Within DFT (r2SCAN), WSi2 [I4/mmm] is found to have a bulk modulus from uniform scaling of the cell at fixed fractional coordinates of 238 GPa.
gaseous ZnCl2(OH2) (name: aquadichlorozinc) was studied in CCSD(T)//ωB97X-D3(BJ) (remark: not checked against measurements), where its vertical IP equals 11.11 eV, its IE_ad equals 10.49 eV, its EA (vertical) equals 0.27 eV, its adiabatic EA (anion relaxes to weakly associated fragments) equals 0.91 eV and its E(neutral) − E(anion) at the optimised anion geometry (weakly bound fragments) equals 2.82 eV.
Within transition-state theory on ωB97M-V//r²SCAN+rVV10, the reaction O-H* + hexyne → O-(hexyne·H)* (hexyne = 3-hexyne) on methylated amorphous SiO2 as a model for SiOCH, with 2.8 Si–CH3 nm⁻² and 1.4 OH nm⁻² (at a gas pressure of 10 Pa, in a 1.45 nm² simulation cell) (remark: r2SCAN+rVV10 missed its lab check on sticking probabilities; one patch of a glass that a learned potential made; the slab may have a lower form) is found to have a base-10 logarithm of the per-site net rate in s⁻¹ at 150 °C, assuming no competing reactions of -17.1, a base-10 logarithm of the per-site net rate in s⁻¹ at 250 °C, assuming no competing reactions of -14.1, a base-10 logarithm of the per-site net rate in s⁻¹ at 350 °C, assuming no competing reactions of -11.9 and a base-10 logarithm of the per-site net rate in s⁻¹ at 450 °C, assuming no competing reactions of -10.4.
aqueous [As(HPO4)(OH)4]⁻ (trigonal bipyramidal, singlet, ligand bound by 1 phosphoryl O, protonated at phosphoryl O; ligand, in any protonation state: phosphate) was studied in ωB97M-V/SMD//B3LYP-D4 with 12 explicit outer waters, where its total IAO charge of the explicit outer hydration shell equals -0.16 e.